Simulation summary

- gas-phase dissociation CF3OCH3⁻ (in loosely held pieces) → CF3 + OCH3⁻, parent molecule: methyl trifluoromethyl ether: ωB97M-V//ωB97X-D3(BJ) (remark: not checked against measurements) D(0 K) 3.47 eV
- O⁻ production by DEA to gas-phase CH3OO with OCH3 as the neutral fragment, parent molecule: methylperoxyl radical: CCSD(T)//ωB97X-D3(BJ) (remark: not checked against measurements) thermochemical threshold Eth(0 K) 1.14 eV
- hydroxylated α-cristobalite SiO2(101) (4.9 OH/nm², single silanols), etch step (*O)3SiF + HBr(g) → (*O)2SiBrF + *OH (HBr breaking the Si-O back bond), cell area 1.63 nm²: r2SCAN+rVV10 (remark: charges from the smooth valence density) Bader charge of the reacting Si atom at the transition state 3.17 e, Bader charge of the reacting O atom at the transition state -1.55 e, Bader charge of the reacting Br atom at the transition state -0.67 e, Bader charge of the reacting H atom at the transition state 0.67 e
- α-aluminium oxide (R-3c), fluorine–fluorine complex (F_O–F_O), most stable configuration of each charge state: DFT (r2SCAN) (remark: the pair may not be bound; not checked against measurements) relaxation volume in charge state +2 with the Fermi level at the valence band maximum 4.3 Å^3, relaxation volume at charge +2, Fermi level at the bottom of the conduction band 20.2 Å^3, biaxial strain coefficient of the formation energy ((001) plane, tensile strain positive) in charge state +2, Fermi energy at the valence-band maximum 67 meV/%, rate of change of the formation energy with uniaxial-stress tensile strain along [100], q = +2, Fermi energy at the valence band edge, lowest value over orientations 11 meV/%, strain coefficient of the formation energy (tension positive) for uniaxial loading along [100] with free lateral relaxation, most positive over orientations, charge +2, Fermi level at EV 47 meV/%
- rock-salt YTe (Fm-3m), r2SCAN structure: DFT (PBEsol) (remark: without dispersion, so weakly bound layers or chains may lie too far apart; the lattice has imaginary phonons at 295 K in one or more functionals) mean Fermi velocity vF 7.92 ×10⁵ m/s
- β-Si3N4 (P63/m), B on Si's site next to C on Si's site, charge 0, C1 symmetry, local vibrational mode: the 4th highest of 5, in a phonon gap: DFT (r2SCAN) (remark: may lie within the host's longitudinal optical band) mode kinetic energy fraction on N at 1.42 Å from the defect's C 0.17, fractional contribution of the defect's boron atom to the kinetic energy of the mode 0.13, mode kinetic energy fraction on N at 1.44 Å from the defect's C 0.08, mode kinetic energy fraction on N at 1.56 Å from the defect's B 0.07, mode kinetic energy fraction on N at 1.34 Å from the defect's C 0.06, mode kinetic energy fraction on N at 1.57 Å from the defect's B 0.06
- adsorbate-free Ir(111), Pt atom (in C9H15Pt; bonded to 8 C) of the adsorbed product of the step Pt(MeCp)Me3 → C9H15Pt* + H* (Pt(MeCp)Me3 dissociates at a C-H bond of the ring's methyl), areal coverage of 0.98 per square nanometer: r2SCAN on r2SCAN+rVV10 geometries (remark: the product may have lower forms) Bader atomic charge q(Pt) in the electronic ground state 0.48 e
- gas-phase abstraction from AlF3 by SiH3 to form AlF2 and SiH3F: CCSD(T)//ωB97X-D3(BJ) (remark: the same calculation in ωB97M-V missed its lab check on activation energies; the saddle lies below the separated products) enthalpic barrier at 298 K from infinitely separated reactants along the doublet reaction path 19.2 kJ mol⁻¹
- free pair of neutral iron and cadmium atoms, lowest-energy state found, with respect to the isolated atoms: scalar-relativistic Hartree-Fock (remark: not checked against measurements) pair potential V(r) at r = 2.2 Å 2.379 eV, pair potential V(r) at r = 2.4 Å 1.430 eV, pair potential V(r) at r = 2.6 Å 0.820 eV
- CH4* ⟶ CH3* + H* at the Ni-terminated (100) facet of δ-phase Ni2Si (lattice constants b < a < c): optB88-vdW//rev-vdW-DF2 (remark: the same calculation in rev-vdW-DF2 missed its lab check) activation energy (Ea) relative to the adsorbed reactant state 0.91 eV, ETS − E(gas-phase reactant) 0.65 eV
- cluster of 6 Ta atoms on Si(111) with each top Si atom bonded to one CH3, lowest-energy structure found, unreacted with the surface: HSE06+D3(BJ)//r2SCAN+rVV10 (remark: the same calculation in r2SCAN+rVV10 missed its lab check; may include a change of the surface itself; rests on an intact structure that is metastable against reacting with the surface) energy gain per atom on clustering of isolated adatoms (positive if clustering is favorable) 4.23 eV
- hafnium dioxide (HfO2) (Pca2_1), hafnium-site silicon, charge +1, spin 1/2, about C1 symmetry, nucleus: Hf with 7 O at 2.00 to 2.72 Å, 2.72 Å from the atom with the most spin: hybrid DFT (HSE06) (remark: the electron may be partly the host's own; the isotropic part lacks core polarization) ¹⁷⁷Hf HFC principal value Aii (lowest in magnitude) -4.51 MHz, intermediate-magnitude principal value of the ¹⁷⁷Hf hyperfine tensor -5.05 MHz, ¹⁷⁷Hf HFC principal value Aii (greatest in magnitude) -5.21 MHz
- electron-impact fragmentation of GeF2(NH2)2 gas into the positive ion GeF2(NH2)⁺ and the negative ion NH2⁻: r2SCAN-D4//ωB97X-D3(BJ) (remark: not checked against measurements) thermochemical threshold Eth(0 K) 11.60 eV
- substitutional F at the O site in a-InGaZnO with In:Ga:Zn = 2:1:2, site average: hybrid DFT (HSE06) (remark: a learned potential made the glass; not checked against measurements) energy of the oxygen vacancy filling reaction with half a molecule of F2 (defect charge +2 unfilled and +1 filled, Fermi level at the conduction band minimum, negative if favoured) -4.39 eV
- an isolated pair of neutral Kr and Ba atoms, lowest electronic state found, relative to the separate atoms: scalar-relativistic PBE0 (remark: not checked against measurements) pair potential V(r) at r = 3.75 Å 0.094 eV, pair potential V(r) at r = 4 Å 0.055 eV
- a-InGaZnO (In:Ga:Zn = 1:1:2), Ga atom (bonded to 4 O at 1.82 to 1.90 Å), quenched sample no. 4, free of defects: LAK on r2SCAN geometries (remark: such values missed their lab check; a learned potential made the glass) ⁷¹Ga quadrupole coupling constant (C_Q) 20.6 MHz
- host O atom near the interface of a-Al2O3 on a-In3GaZn2O8, 5.2 Å into the amorphous Al2O3 from interface 1, total charge +1, reaction: O-H → H on another O, sought towards the channel's middle: DFT (r2SCAN) (remark: one path at one site in one model; only H's modes are counted; not checked against measurements) ZPE correction to Ea,fwd with ordinary hydrogen (protium) -0.127 eV, ΔZPE of the forward barrier for D -0.090 eV, ZPE(transition state) − ZPE(final state) for hydrogen -0.128 eV, zero-point energy correction to the reverse barrier for deuterium -0.091 eV, ZPE correction to the reaction energy (H) 0.001 eV, ZPE(final state) − ZPE(initial state), D isotope 0.001 eV
- bare (101) surface of anatase TiO2, N atom (in C6H18HfN3; bonded to 2 C and Hf, and to Ti of the surface; one of 2 alike) of the adsorbed product of the step Hf(NMe2)4 → Hf(NMe2)3* + NMe2*, areal coverage of 0.86 per square nanometer: PBEsol ΔSCF on r2SCAN+rVV10 geometries (remark: its lab check passed, but had no case like this; the product may have lower forms) N 1s binding energy (referenced to the vacuum level of the adsorbate-free surface, calibrated to one measured line) 403.62 eV
- amorphous hydrogenated silicon carbonitride (a-SiCN:H) containing 21 at.% hydrogen (Si46N32C26H28 model), reaction Si-C + H2O → Si-OH + H-C of one molecule with one Si-C bond, attack on Si bonded to 2 N and 2 C, cleaving one typical 1.9 Å bond to C that carries 2 H and 2 Si, at 107°, 110° and 112° to that bond: rev-vdW-DF2 on r2SCAN+rVV10 geometries (remark: the same calculation in r2SCAN+rVV10 missed its lab check on reaction energies; the glass is a bond-switching model; this glass's gap and easiest reactions may be those of defects) energy of the product minus that of the free molecule plus the empty glass -0.31 eV
- germanium (Ge) (Fd-3m), ordered alloy formed by replacing 1 out of every 2 Ge atoms with Sn, F-43m GeSn cell, zero net charge, [111] tensile loading, transverse and shear stresses relaxed: DFT (r2SCAN) bond distance r_Ge–Sn (bond with the largest elongation, ε_tensile = 12.5%) 2.897 Å, bond distance r_Ge–Sn (bond with the largest elongation, ε_tensile = 15%) 2.963 Å, bond distance r_Ge–Sn (bond with the largest elongation, ε_tensile = 17.5%) 3.031 Å, bond distance r_Ge–Sn (bond with the largest elongation, ε_tensile = 20%) 3.106 Å, bond distance r_Ge–Sn (bond with the largest elongation, ε_tensile = 22.5%) 3.184 Å
- Pd-terminated Fe2P-type Pd2Si(10-10) with a flat, clean surface, cut with its top layer 0.34 Å above the next (Si) layer, primitive surface cell: DFT (r2SCAN) Δd12/d12 -24.0 %
- nickel monoaluminide (NiAl) (Pm-3m), vacancy-mediated hafnium diffusion, substitutional on the Al site, paired with V_Al: optB86b-vdW on r2SCAN geometries (remark: the same calculation in r2SCAN missed its lab check; an upper bound) extrinsic diffusion activation energy (fixed vacancy concentration) 1.53 eV
- adsorbate-free Mo(110), reaction Br* + H* → HBr (ligand's removal by adsorbed hydrogen; following HBr → Br* + H*), 1.12 nm² supercell: rev-vdW-DF2//r2SCAN+rVV10 (remark: not checked against measurements) reaction energy to the separated products 3.06 eV
- CHC adlayer on the Ni/Si-terminated NiSi(111) surface, supercell area of 1.16 nm²: rev-vdW-DF2 work function Φ at 0.9 nm⁻² 4.83 eV, mean atoms-in-molecules (Bader) net charge per adsorbate at 0.9 per square nanometre -2.06 e